Computed values

GGA-PBEsol gives Ti4AlN3 (P63/mmc) (+1.6% biaxial strain in the (0001) plane, other dimensions held) a mean distance to the nearest neighbour of 2.185 Å, a shortest distance from Ti to its first shell of neighbours of 2.067 Å and a longest distance from Ti to its first shell of neighbours of 2.137 Å.
GGA-PBEsol predicts that Sn₂Mn₃V₃ (Pm) (+2% uniaxial deformation along [010], cell otherwise fixed) (remark: doubtful) has a mean distance to the nearest neighbour of 2.417 Å, a shortest distance from V to its first shell of neighbours of 2.263 Å and a longest distance from V to its first shell of neighbours of 3.089 Å.
r2SCAN+rVV10 gives B₂NAs (P6̄m2) (in the unit cell of B₂NP) a mean distance to the nearest neighbour of 1.680 Å and a mean distance from the As site to its 3 nearest neighbours of 1.680 Å.
GGA-PBEsol predicts that NiCoFe₁₄ (Cmmm) ((001) plane strained biaxially by +2%, remaining dimensions unchanged) has a mean distance to the nearest neighbour of 2.433 Å, a shortest distance from Co to its first shell of neighbours of 2.421 Å and a longest distance from Co to its first shell of neighbours of 2.473 Å.
PBE+D3(BJ) predicts that Mo₂S₃Se (P3m1) (strained +1.2% in shear between [112̄0] and [0001]) has a mean distance to the nearest neighbour of 2.421 Å, a shortest distance from Mo to its first shell of neighbours of 2.396 Å and a longest distance from Mo to its first shell of neighbours of 2.517 Å.
GGA-PBEsol predicts that a two-dimensional crystal of boron monophosphide has a mean distance to the nearest neighbour of 1.848 Å, a height between the outermost atoms of 0.000 Å, a lattice constant a of 3.200 Å and a mean distance from the P site to its 3 nearest neighbours of 1.848 Å.
GGA-PBEsol gives HfTiO4 (C2/m) (+4.5% biaxial strain in the (001) plane, other dimensions held) a mean distance to the nearest neighbour of 1.954 Å, a shortest distance from Ti to its first shell of neighbours of 1.746 Å and a longest distance from Ti to its first shell of neighbours of 2.096 Å.
GGA-PBE predicts that AuNiBi2 (P-3m1) (on the lattice of PdNiBi2) has a mean distance to the nearest neighbour of 2.731 Å and a mean distance from the Au site to its 8 nearest neighbours of 2.881 Å.
DFT-LDA predicts that CoWAs (P4/nmm) (in the unit cell of MnCoAs) has a mean distance to the nearest neighbour of 2.286 Å and a mean distance from the W site to its 9 nearest neighbours of 2.621 Å.
GGA-PBE gives cubic lanthanum aluminium oxide (Pm3̄m) (+3% uniaxial deformation along [001], cell otherwise fixed) a mean distance to the nearest neighbour of 2.075 Å, a shortest distance from Al to its first shell of neighbours of 1.905 Å and a longest distance from Al to its first shell of neighbours of 1.962 Å.
GGA-PBE predicts that a sheet of TaS2 has a mean distance to the nearest neighbour of 2.482 Å, a height between the outermost atoms of 3.069 Å, a lattice constant a of 3.379 Å and a mean distance from the S site to its 3 nearest neighbours of 2.482 Å.
GGA-PBEsol predicts that a two-dimensional crystal of GaIn₅Se₆ (under an in-plane biaxial strain of +2%) has a mean distance to the nearest neighbour of 2.608 Å, a height between the outermost atoms of 5.331 Å, a shortest distance from Ga to its first shell of neighbours of 2.487 Å and a longest distance from Ga to its first shell of neighbours of 2.618 Å.
GGA-PBEsol gives cobaltosic oxide (Fd3̄m) ((111) plane strained biaxially by +2.4%, remaining dimensions unchanged) a mean distance to the nearest neighbour of 1.924 Å, a shortest distance from O to its first shell of neighbours of 1.923 Å and a longest distance from O to its first shell of neighbours of 1.940 Å.
DFT-LDA predicts that HgPbSSe (R3m) (in the unit cell of CdHgSSe) (remark: doubtful: a control may not isolate what it is meant to, or may not be quite as described) has a mean distance to the nearest neighbour of 2.623 Å and a mean distance from the Pb site to its 4 nearest neighbours of 2.859 Å.
GGA-PBE gives monteponite (cadmium monoxide) a mean distance to the nearest neighbour of 2.391 Å, a lattice constant a of 4.783 Å and a mean distance from the Cd site to its 6 nearest neighbours of 2.391 Å. When it is measured, a = 4.7 Å.
PBE+D3(BJ) predicts that TiZrS₄ (P3̄m1) ((0001) plane strained biaxially by +2.4%, remaining dimensions unchanged) has a mean distance to the nearest neighbour of 2.507 Å, a shortest distance from S to its first shell of neighbours of 2.465 Å and a longest distance from S to its first shell of neighbours of 2.550 Å.
GGA-PBE gives Al₈Ni₂PtRu (C2) (strained +2.25% in shear between [010] and [100]) a mean distance to the nearest neighbour of 2.527 Å, a shortest distance from Ru to its first shell of neighbours of 2.508 Å and a longest distance from Ru to its first shell of neighbours of 2.610 Å.
r²SCAN predicts that D019 trititanium aluminide (strained +3.6% in shear between [0001] and [11̄00]) has a mean distance to the nearest neighbour of 2.802 Å, a shortest distance from Ti to its first shell of neighbours of 2.801 Å and a longest distance from Ti to its first shell of neighbours of 2.947 Å.
r²SCAN predicts that Nb₂Se₃ (P2₁/m) ((001) plane strained biaxially by -1.5%, remaining dimensions unchanged) has a mean distance to the nearest neighbour of 2.567 Å, a shortest distance from Nb to its first shell of neighbours of 2.507 Å and a longest distance from Nb to its first shell of neighbours of 2.952 Å.
GGA-PBE gives CoMg2 (P-3m1) (on the lattice of CoAl2) a mean distance to the nearest neighbour of 2.469 Å and a mean distance from the Mg site to its 3 nearest neighbours of 2.469 Å.
GGA-PBEsol gives AlInO₃ (R3̄c) (in the unit cell of LaAlO₃) a mean distance to the nearest neighbour of 2.000 Å and a mean distance from the In site to its 12 nearest neighbours of 2.702 Å.
GGA-PBEsol gives L10 iron platinum ((001) plane strained biaxially by +1.5%, remaining dimensions unchanged) a mean distance to the nearest neighbour of 2.678 Å, a shortest distance from Pt to its first shell of neighbours of 2.678 Å and a longest distance from Pt to its first shell of neighbours of 2.726 Å.
GGA-PBEsol gives AlGa₃As₄ (Pmm2) ((100) plane strained biaxially by +2%, remaining dimensions unchanged) a mean distance to the nearest neighbour of 2.478 Å, a shortest distance from Ga to its first shell of neighbours of 2.478 Å and a longest distance from Ga to its first shell of neighbours of 2.497 Å.
GGA-PBEsol gives KCrP2O7 (C2) (on the lattice of KCrAs2O7) a mean distance to the nearest neighbour of 1.697 Å and a mean distance from the P site to its 4 nearest neighbours of 1.569 Å.
GGA-PBE predicts that PbSi3Ge4 (Amm2) (+4.5% shear strain between [001] and [010]) has a mean distance to the nearest neighbour of 2.455 Å, a shortest distance from Si to its first shell of neighbours of 2.382 Å and a longest distance from Si to its first shell of neighbours of 2.578 Å.
GGA-PBEsol predicts that Ni3Ag3Sn2 (P4mm) (+3% shear strain between [110] and [001]) has a mean distance to the nearest neighbour of 2.633 Å, a shortest distance from Sn to its first shell of neighbours of 2.541 Å and a longest distance from Sn to its first shell of neighbours of 3.197 Å.
GGA-PBEsol gives ZnCdSi₂O₆ (R3) (+3% uniaxial deformation along [11̄00], cell otherwise fixed) a mean distance to the nearest neighbour of 1.849 Å, a shortest distance from Cd to its first shell of neighbours of 2.164 Å and a longest distance from Cd to its first shell of neighbours of 2.463 Å.
r²SCAN predicts that AuLiCl₂ (R3̄m) (in the unit cell of LiAgCl₂) has a mean distance to the nearest neighbour of 2.632 Å and a mean distance from the Au site to its 6 nearest neighbours of 2.783 Å.
GGA-PBEsol gives a sheet of SnSb2S2Te2 (-0.5% biaxial strain in its plane) a mean distance to the nearest neighbour of 2.854 Å, a height between the outermost atoms of 10.12 Å, a shortest distance from Te to its first shell of neighbours of 2.901 Å and a longest distance from Te to its first shell of neighbours of 2.948 Å.
r2SCAN+D3(BJ) predicts that Sb2Se2Te (R-3m) (on the lattice of Ga2Se2Te) has a mean distance to the nearest neighbour of 2.771 Å and a mean distance from the Sb site to its 3 nearest neighbours of 2.712 Å.
GGA-PBEsol gives sellaite (magnesium difluoride) (-4.5% uniaxial deformation along [100], cell otherwise fixed) a mean distance to the nearest neighbour of 1.942 Å, a shortest distance from Mg to its first shell of neighbours of 1.942 Å and a longest distance from Mg to its first shell of neighbours of 1.980 Å.
rVV10 gives Mn2SSe (P4mm) (+1.5% biaxial strain in the (001) plane, other dimensions held) a mean distance to the nearest neighbour of 2.404 Å, a shortest distance from Se to its first shell of neighbours of 2.502 Å and a longest distance from Se to its first shell of neighbours of 2.502 Å.